Computed values

Formula  Symmetry  Theory  Remark  Enthalpy of formation [eV per atom]
In4AlGaAs4Sb2  C2/m, #12  vdW-DF2  doubtful: it includes the strain energy of another functional's geometry  0.15
ordered Mg0.4Zn0.4Cd0.2O  Imm2, #44  DFT (PBEsol)  -  -1.84